Computed values

monoclinic Ba2BiTaO6 (space group C2/m), (001) in-plane biaxial strain of +1%, no out-of-plane cell relaxation by PBEsol -> energy relative to the unstrained structure 2.564 meV per atom, mean biaxial stress (tension positive) 2.781 GPa
cotunnite-type PbF2, (010) biaxial strain, ε = -1% by SevenNet-0 (machine-learned potential) -> energy relative to the unstrained structure 0.690 meV per atom, mean biaxial stress (tension positive) -0.684 GPa
tetragonal HfZrGe2O8 (space group I-4m2), (001) biaxial strain, ε = -1.5% by PBEsol -> energy relative to the unstrained structure 6.520 meV per atom, mean biaxial stress (tension positive) -5.786 GPa
hexagonal ScGaO3 (space group P6_3/mmc), uniaxially strained by -2% along [0001] by PBEsol -> energy relative to the unstrained structure 2.668 meV per atom, uniaxial normal stress (compression negative) -3.713 GPa
Ag2HgSiO4 (space group Pc), +1.6% uniaxial strain along [010] by PBEsol -> energy relative to the unstrained structure 0.626 meV per atom, uniaxial normal stress (compression negative) 0.913 GPa
trigonal MgZn2S2Se (space group P3m1), (0001) biaxial strain, ε = -3% by vdW-DF-C09 -> energy relative to the unstrained structure 15.24 meV per atom, mean biaxial stress (tension positive) -3.817 GPa
Be3CS (space group P3m1), -1.2% biaxial strain in the (0001) plane by PET-MAD-S 1.6+D3(BJ) (machine-learned potential) (remark: doubtful: it relaxed to a cell whose proportions differ from the given one's by over 8%) -> energy relative to the unstrained structure 3.806 meV per atom, mean biaxial stress (tension positive) -4.573 GPa
orthorhombic Cs2TaNbO6 (space group Pmm2), (001) biaxial strain, ε = -2.4% by PET-MAD-S 1.6+D3(BJ) (machine-learned potential) -> energy relative to the unstrained structure 13.11 meV per atom, mean biaxial stress (tension positive) -5.028 GPa